First-principles data

Within r2SCAN on r2SCAN+rVV10 geometries, a C atom (bonded to O and Mo, and to 2 Ru of the surface) of intact adsorbed Mo(CO)6 on bare, unpassivated (110) RuAl (θ = 1.00 nm⁻²) (remark: at best metastable, as a reacted form is lower) is found to have a Bader charge of C (ground state) of 0.36 e, a Bader charge of C (with the core hole, counting its charge) of -0.31 e and an adsorbate's gain of Bader electrons with the core hole (which overstates the charge transfer) of 1.09.
Within ωB97M-V//ωB97X-D3(BJ), the gas-phase dissociation Nb(NtBu)Br⁻ → NbBr⁻ + NtBu (remark: not checked against measurements; a ground state's spin is unsure) is found to have a dissociation energy at 0 K of 5.67 eV.